Task: estimate the ωB97X-D3(BJ) result for the transition state of the gas-phase silylation NiCp(NO) + SiH4 → Ni(SiH3)(NO) + CpH (reaction path with 2S+1 = 1) (remark: spin-contaminated).
Answer: Ni-C distance (breaking bond) 2.08 Å, Mayer bond order (MBO) of the Ni–C bond being broken 1.54, H-Si distance (breaking bond) 2.73 Å, Mayer bond order (MBO) of the H–Si bond being broken 0.07, interatomic distance R(Ni-Si) of the incipient bond 2.26 Å and Ni–Si Mayer bond order (forming bond) 0.77

Task: estimate the r2SCAN with half a core hole result for an O atom (neighbours Ga at 1.83 Å (which has 4 O), Zn at 2.03 Å (4 O), Zn at 2.03 Å (4 O), Zn at 2.11 Å (5 O)) in amorphous Ga-Zn-O with Ga:Zn = 1:2 (quenched structure 3, no defects, broadening of 1 eV, energy axis shifted so the ZnO peak matches experiment) (remark: not checked against measurements; a learned potential made the glass).
Answer: σ_peak (O K-edge absorption, 1st of 2 peaks) 1.27 Mb and σ_peak (O K-edge, 2nd of 2 peaks) 0.60 Mb

Q: What does r2SCAN give for an N vacancy with added F near the interface of Si3N4 on the polar faces of Al0.25Ga0.75N (1.2 Å into the amorphous Si3N4 from interface 1, the metal face, (0001), of Al0.25Ga0.75N against Si3N4) (remark: one site in one model; not checked against measurements)?
A: The defect passivation energy with a reservoir of F₂ molecules and a mid-gap Fermi level in Al₀.₂₅Ga₀.₇₅N (negative for an exothermic reaction) is -4.56 eV and the passivation reaction energy (negative if exothermic) from HF, releasing 1/2 H₂, Fermi level at mid-gap of Al₀.₂₅Ga₀.₇₅N is -1.74 eV.

Task: estimate the RPBE//r2SCAN+rVV10 result for the reaction C2H4(g) → C2H4* (addition to dangling bonds; one C atom bonds to each site) at two top atoms that face each other across a trough (bare Ge and bare Ge) on otherwise hydrogen-covered silicon (110) surface (1.25 nm² surface cell) (remark: not checked against measurements).
Answer: adsorption energy before reaction (negative if bound) 0.17 eV and product energy referenced to the separated reactants -1.49 eV

Q: What does HSE06-D3(BJ)//r2SCAN+rVV10 give for the reaction O-Ta(NMe2)4* + H2S → O-Ta(NMe2)3(SH)* + HNMe2 (co-reactant's ligand exchange; following O-H* + Ta(NMe2)5 → O-Ta(NMe2)4* + HNMe2; the grafted Ta is bonded to one O of the surface) on α-cristobalite SiO₂(101) at a hydroxyl coverage of 4.9 nm⁻² (one OH per silanol Si) (1.63 nm² supercell)?
A: The slab ε_LUMO referenced to the vacuum level (after the step, any evolved gas removed) is -1.41 eV.

Task: estimate the PBEsol on rescaled r2SCAN geometries result for an added nitrogen atom in amorphous Al₆₀Ti₄₀ (no ZPVE, mean of per-cell values) (remark: not checked against measurements; a learned potential made the glass).
Answer: solution energy per atom at the most stable site relative to N₂ gas -3.12 eV

Q: What does RPBE//rev-vdW-DF2 give for the reaction Hf(CH3O)(MeCp)2(CH3)* → Hf(CH3O)(MeCp)2(CH2)* + H* on Hf/N-terminated HfN(100) (remark: this method puts whole depositions too far uphill)?
A: The ΔE_rxn (species adsorbed separately) is -0.20 eV.

Q: What does harmonic transition-state theory on RPBE//rev-vdW-DF2 give for the reaction Ti(N(CH3)2)3(Cp)* → Ti(CH3NCH2)(N(CH3)2)2(Cp)* + H* on N/Ti-terminated TiN(100) (remark: the barrier may be too low, as DFT didn't follow the whole path; the reactant is unbound in this method, so this means little)?
A: The log10(kf/s⁻¹) at 200 °C is 2.7, the log10(kf/s⁻¹) at 300 °C is 4.3 and the log10(kf/s⁻¹) at 400 °C is 5.5.

Q: What does DD-PBE0 on HSE06 geometries give for a defect pair of aluminum-site scandium and aluminum-site zirconium in wurtzite aluminium nitride (charge -1, spin 1, about Cs symmetry, nucleus: Zr with 5 N at 2.09 to 2.71 Å, part of the defect and with the most spin) (remark: not checked against measurements)?
A: The e²qQ/h (⁹¹Zr) is -29.1 MHz.

Q: What does PBEsol give for Er/Ta co-substituted rutile TiO₂ (1 Er and 1 Ta per 16 f.u., each replacing one Ti) (most stable ordering identified (Cm), optimized at zero stress) (remark: not checked against measurements; the rutile cell can't hold a distortion that may lower it)?
A: The lowest zone-center optical phonon frequency of the 48-atom cell without LO-TO splitting is 39 1/cm and the highest optic-mode wavenumber at the Brillouin-zone centre (cell of 48 atoms, LO–TO splitting omitted) is 821 1/cm.

Task: estimate the r2SCAN on HSE06 geometries result for a defect pair of a phosphorus vacancy defect and a hydrogen interstitial defect in cubic gallium monophosphide (charge +1, spin 1/2, about Cs symmetry, nucleus: P with 4 Ga at 2.35 to 2.38 Å, 2.37 Å from the atom with the most spin, mean of 2 alike) (remark: this charge is never the stable one).
Answer: site spin magnetisation (Voronoi-cell integration) 0.030 electrons

Q: What does r2SCAN give for an O atom (bonded to 2 In and 2 Zn; 2.57 Å from the defect) at an O vacancy holding two H (charge +2; as one H on metal and a hydroxyl; the missing O was bonded to 4 In; nearest metals In at 2.1 Å, In at 2.3 Å, In at 2.3 Å, In at 2.7 Å and Zn at 3.7 Å) in amorphous In-Zn-O with In:Zn = 2:1 (remark: not checked against measurements; a learned potential made the glass; without the cell's charged background, about 0.2 eV higher per unit of positive charge; with the core hole its sign may differ)?
A: The initial-state O 1s core-level binding energy shift relative to the O average in the defect-free film is 0.10 eV and the initial-state chemical shift of the O 1s XPS binding energy from the same atom's defect-free value is 0.38 eV.

Task: estimate the HSE06 result for gallium-site copper in ZB gallium monoarsenide (spin magnetic moments of 2 and 1 μB in charge states 0 and -1, respectively) (remark: such values missed their lab check).
Answer: lattice relaxation energy in charge state 0, starting from the relaxed structure of charge state -1 0.07 eV, electron–phonon coupling strength (Huang–Rhys factor) in charge state 0, from the geometry of charge state -1 4.7, effective vibrational quantum ħΩ at charge 0 along the generalized coordinate Q between charge states 0 and -1 12 meV, lattice relaxation energy in charge state -1, starting from the relaxed structure of charge state 0 0.08 eV, electron–phonon coupling strength (Huang–Rhys factor) in charge state -1, from the geometry of charge state 0 5.4 and effective vibrational quantum ħΩ at charge -1 along the generalized coordinate Q between charge states 0 and -1 13 meV

Task: estimate the r2SCAN-D4/SMD//B3LYP-D4 with 12 explicit outer waters result for the aqueous half-reaction [VOF(OH)2] + H2O + e⁻ ⇌ [VOF(OH)2(H2O)]⁻ (remark: the method's mean absolute error on like measurements is 0.30 V; a species often fell apart among outer waters).
Answer: E°_red (vs. SHE) 0.11 V

Q: What does LC-ωPBE-D3(BJ)/SMD//B3LYP-D4 give for the aqueous cleavage of the Si-O bond of SiH(CH3)2-OSiH3 (a cluster model of a silylated oxide or low-k film) by HF2⁻ (3 further explicit waters, etchant at 1 mol/L, associative path) (remark: this method missed its lab check)?
A: The effective activation Gibbs energy at 25 °C (maximum rise above the lowest preceding minimum, reactants included) is 82.6 kJ/mol and the base-10 logarithm of the per-bond Eyring rate in s⁻¹ at 25 °C and an etchant concentration of 1 mol L⁻¹ is -1.7.

Task: estimate the HSE06 result for Cl occupying the oxygen site in amorphous 1:3:6 In-Ga-Zn oxide (O site with bonds of 1.85 Å to Ga, 1.96 and 2.05 Å to Zn and 2.63 Å to In before substitution) (remark: a learned potential made the glass; not checked against measurements; one site in one model).
Answer: Fermi level, counted upwards from the conduction band minimum, at which the ion takes two electrons and parts into a neutral O vacancy and a distant ion (charge +1) 0.46 eV

Q: What does PBEsol on HSE06 geometries give for oxygen-site sulfur in HfZrO₄ (hafnium zirconate) (No. 7) (polar orthorhombic phase, Hf and Zr in alternate (001) planes, charge +3, spin 1/2, on the O site with 2 Hf and 1 Zr at a mean 2.11 Å, about C1 symmetry, nucleus: Hf with 7 O at 2.06 to 2.35 Å and 1 S at 2.97 Å, 2.97 Å from the atom with the most spin) (remark: this charge is never the stable one; the isotropic part lacks core polarization)?
A: The isotropic hyperfine coupling constant of ¹⁷⁷Hf is 11.3 MHz and the axial part (A∥ − A_iso)/2 of the ¹⁷⁷Hf hyperfine tensor is 1.34 MHz.

Q: What does r2SCAN give for Mn diffusion along the Σ7 (321)[-111] symmetric tilt grain boundary in fcc Cu (remark: this method missed its lab check)?
A: The ΔE_seg (reference: most stable solute site in bulk Cu, negative = segregation favored) is -0.36 eV.

Task: estimate the r2SCAN+rVV10 result for rock-salt SrO with 4 Mg for Sr in 16 formula units (one quasi-random cell, stress-free, space group P1) (remark: not checked against measurements).
Answer: average Mg–ligand bond length 2.137 Å, shortest Mg bond length 2.021 Å, ECN of Mg 4.2, greatest distance of any Mg atom from its ideal site 0.64 Å, average Sr–ligand bond length 2.519 Å and shortest Sr bond length 2.418 Å

Task: estimate the PBEsol on HSE06 geometries result for a defect pair of tin-site indium and tin-site indium in rutile tin(IV) oxide (charge 0, spin 1, about Cs symmetry, nucleus: In with 6 O at 2.07 to 2.23 Å, part of the defect, 2.23 Å from the atom with the most spin) (remark: not a gapped ground state in this method).
Answer: quadrupolar coupling constant CQ of ¹¹⁵In -102 MHz and site spin magnetisation (Voronoi-cell integration) -0.004 electrons

Task: estimate the r2SCAN + T-matrix and Boltzmann transport result for a substitutional barium impurity in C (carbon) (No. 227) (q = +2, S = 2/2, without phonon–carrier scattering, n_def = 1×10²⁰ cm⁻³) (remark: this method missed its lab check on dopants that give free carriers; leaves out scattering by the defect's spin or reorientation).
Answer: mode-averaged phonon-defect scattering rate at 4 THz with only the interatomic force constants (IFCs) perturbed 2.0 ns⁻¹, mode-averaged phonon-defect scattering rate at 6 THz with only the interatomic force constants (IFCs) perturbed 13 ns⁻¹, mode-averaged phonon-defect scattering rate at 8 THz with only the interatomic force constants (IFCs) perturbed 75 ns⁻¹, mode-averaged phonon-defect scattering rate at 12 THz with only the interatomic force constants (IFCs) perturbed 370 ns⁻¹, mode-averaged phonon-defect scattering rate at 16 THz with only the interatomic force constants (IFCs) perturbed 180 ns⁻¹ and mode-averaged phonon-defect scattering rate at 24 THz with only the interatomic force constants (IFCs) perturbed 150 ns⁻¹

Task: estimate the harmonic transition-state theory on optB88-vdW//rev-vdW-DF2 result for the dissociation of adsorbed C₆H₆ into adsorbed cyclo[CCHCHCHCHCH] and adsorbed H on Ir(100) (remark: the same calculation in rev-vdW-DF2 missed its lab check on barriers).
Answer: log10(kf/s⁻¹) at 200 °C -1.0, log10(kf/s⁻¹) at 300 °C 1.4, log10(kf/s⁻¹) at 400 °C 3.1, base-10 logarithm of the per-site reverse rate constant in s⁻¹ at 300 °C and unit coverages 6.7 and log10 of the reactive uptake coefficient per gas-surface collision at T = 300 °C 0.0

Q: What does HSE06 give for a defect pair of a substitutional sulfur impurity and a fluorine interstitial defect in c-elemental silicon (spin magnetic moments of 0 and 1 μB in charge states +1 and 0, respectively) (remark: it has rearranged away from the named sites; depends on the cell's size; such energies were too low in their lab check)?
A: The optical ionization energy (vertical) for electron detrapping from charge 0 is 0.07 eV, the Eem for hole capture at q = 0 (vertical, if radiative) is 1.08 eV and the vertical excitation energy from the VBM to the defect level, initial charge state +1 is 1.10 eV.

Task: estimate the PBEsol result for the band of the N-H stretch of hydrogen-bonded NH2 bonded to Ga (one mode per cell) at the reacting site after the step N-H* + SiMe3(NMe2) → N-SiMe3* + HNMe2 on GaN(10-10), with one NH2 on each top Ga and one H on each top N (1.0 nm² cell) (remark: not checked against measurements; another conformer than in r2SCAN+rVV10; the product may have lower forms; rough, from few k-points).
Answer: infrared intensity per cell, sum of the two in-plane polarizations 390 km/mol

Q: What does ωB97M-V/C-PCM//B3LYP-D4 give for the aqueous cleavage of the Si-C bond of Si(OH)F2-CH2SiH3 (a cluster model of SiC or SiCO) by water (helped by ethylenediamine) (with 3 extra explicit water molecules and 1 M etchant, via an associative route other than the lowest route identified) (remark: this method missed its lab check)?
A: The effective activation Gibbs energy at 25 °C (maximum rise above the lowest preceding minimum, reactants included) is 141.0 kJ/mol.

Task: estimate the r2SCAN on HSE06 geometries result for a defect pair of hafnium-site scandium and an oxygen vacancy defect in ferroelectric orthorhombic hafnium(IV) oxide (charge +2, spin 1/2, on the O site with 3 Hf at a mean 2.10 Å, about C1 symmetry, nucleus: Sc with 6 O at 2.05 to 2.26 Å, part of the defect, 2.26 Å from the atom with the most spin) (remark: transition-metal guests' couplings missed their lab check; the electron may be partly the host's own).
Answer: a_iso(⁴⁵Sc) -9.94 MHz and axial anisotropic part b of the scandium-45 hyperfine tensor (A∥ = a + 2b) 0.91 MHz

Q: What does HSE06 give for a defect pair of aluminum-site carbon and an oxygen vacancy defect in alpha-aluminum(III) oxide (No. 167) (spin magnetic moments of 1 and 2 μB in charge states 0 and -1, respectively) (remark: it has rearranged away from the named sites; one charge is never the lowest (negative U); the same atoms are lower as another defect; one vibration describes it poorly; such values missed their lab check)?
A: The electron–phonon coupling strength (Huang–Rhys factor) in charge state 0, from the geometry of charge state -1 is 21, the effective vibrational quantum ħΩ at charge 0 along the generalized coordinate Q between charge states 0 and -1 is 93 meV, the electron–phonon coupling strength (Huang–Rhys factor) in charge state -1, from the geometry of charge state 0 is 63 and the effective vibrational quantum ħΩ at charge -1 along the generalized coordinate Q between charge states 0 and -1 is 57 meV.

Q: What does ωB97X-D3(BJ) give for the reactant complex of the gas-phase protolysis Ta(CH3)3Cl2 + CH3C(O)OH → Ta(CH3C(O)O)(CH3)3Cl + HCl (singlet)?
A: The separation of the hydrogen and chlorine atoms between which the reaction forms a bond is 2.13 Å and the MBO of the H–Cl bond that forms in the reaction is 0.13.

Task: estimate the RPBE//rev-vdW-DF2 result for the reaction Ru(hfac)2(CO)2* + O* → Ru(CF3C(O)CC(CF3)O)(hfac)(CO)2* + OH* on Ru(0001) precovered with 5.0 O per nm² (1.59 nm² cell, hfac: hexafluoroacetylacetonate) (remark: the clean surface's cell may differ in width).
Answer: transition-state energy relative to that on the clean surface, both referenced to the gas phase 1.50 eV

Task: estimate the LAK on r2SCAN geometries result for a Ga atom (neighbours O at 1.86, 1.88 and 1.92 Å; nearest metal Zn at 2.77 Å; 1.89 Å from the defect) with the most spin in its sphere at an O vacancy holding one H (charge 0; as H on metal; the missing O was bonded to 1 Ga and 2 Zn; nearest metals Zn at 1.6 Å, Ga at 1.9 Å, Zn at 1.9 Å, Ga at 3.3 Å and Ga at 3.4 Å) in amorphous Ga-Zn-O with Ga:Zn = 1:1 (remark: not checked against measurements; a learned potential made the glass; the isotropic part lacks core polarization; this form is never the stable one in HSE06).
Answer: A_iso(⁶⁹Ga) 3331 MHz, smallest-magnitude principal value of the ⁶⁹Ga hyperfine tensor 3254 MHz, intermediate-magnitude principal value of the ⁶⁹Ga hyperfine tensor 3255 MHz and largest-magnitude principal value of the ⁶⁹Ga hyperfine tensor 3484 MHz

Q: What does r2SCAN give for VSi₂ (vanadium disilicide) (No. 180) (C40 crystal, stretched in the [10-10] direction, cell otherwise free to relax) (remark: not checked against measurements)?
A: The nominal tensile strain at the stress maximum is 15 %.

Q: What does PBEsol on HSE06 geometries give for interstitial H (charge 0; spin moment 1 μB; 1.2 Å into the amorphous SiO2 from the interface at the Si face (0001) of 4H-SiC; nearest its centre are H at 0.0 Å, C at 1.1 Å and H at 1.8 Å) in a stack of SiO₂/4H-SiC stack with (0001) and (000-1) interfaces (remark: atoms' shifts narrowly missed their lab check; one small model of the interface)?
A: The initial-state contribution to the defect-induced O 1s binding-energy shift of an atom 3.1 Å from the defect's center is 0.00 eV, the initial-state contribution to the defect-induced O 1s binding-energy shift of an atom 3.2 Å from the defect's center is 0.03 eV, the initial-state contribution to the defect-induced O 1s binding-energy shift of an atom 3.3 Å from the defect's center is 0.01 eV, the initial-state contribution to the defect-induced Si 2p binding-energy shift of an atom 3.4 Å from the defect's center is 0.02 eV, the initial-state contribution to the defect-induced O 1s binding-energy shift of an atom 3.5 Å from the defect's center is -0.01 eV and the initial-state contribution to the defect-induced O 1s binding-energy shift of an atom 3.6 Å from the defect's center is 0.02 eV.